With PET-OMAD-S (machine-learned potential), we obtain for intermetallic W7Mo (space group C2/m) (+2.4% biaxial (001) strain at constant perpendicular cell length) a total energy per atom referenced to zero strain of 34.93 meV per atom and a half-trace of the in-plane stress tensor (compression negative) of 14.16 GPa. With DFT (PBEsol), we obtain for Ba2HfZrP4 (barium hafnium zirconium phosphide) (space group P4mm) (+2% equibiaxial strain in (001)) a total energy per atom referenced to zero strain of 10.00 meV per atom and a half-trace of the in-plane stress tensor (compression negative) of 2.874 GPa. With PBE+D3(BJ), we obtain for vanadium trifluoride oxide (space group Pnc2) (+1.5% equibiaxial strain in (100)) a total energy per atom referenced to zero strain of -0.402 meV per atom and a half-trace of the in-plane stress tensor (compression negative) of 0.334 GPa. With MACE-MPA-0 (machine-learned potential), we obtain for SnGeSi2O8 (space group Pm) (+2% biaxial (001) strain at constant perpendicular cell length) a total energy per atom referenced to zero strain of 12.52 meV per atom and a half-trace of the in-plane stress tensor (compression negative) of 10.10 GPa. Calculations on a 2D sheet of carbon (both in-plane lattice constants changed by +1.2%) with DFT-LDA yield a total energy per atom referenced to zero strain of 9.547 meV per atom and an avg. in-plane σ2D (tension > 0) of 4.670 N/m. With DFT (PBEsol), we obtain for Cu3In2GaSe6 (copper indium gallium selenide) (space group P-4m2) (+1% biaxial (001) strain at constant perpendicular cell length) a total energy per atom referenced to zero strain of 1.838 meV per atom and a half-trace of the in-plane stress tensor (compression negative) of 1.343 GPa. With MACE-MPA-0+D3(BJ) (machine-learned potential), we obtain for CuAu-ordered GaAlN2 (+2% equibiaxial strain in (001)) a total energy per atom referenced to zero strain of 6.486 meV per atom and a half-trace of the in-plane stress tensor (compression negative) of 4.646 GPa. With PET-MAD-S 1.6 (machine-learned potential), we obtain for Zn2Sc3AlO8 (space group R-3m) (-1% biaxial strain in the (0001) plane) a total energy per atom referenced to zero strain of 2.514 meV per atom and a half-trace of the in-plane stress tensor (compression negative) of -3.630 GPa.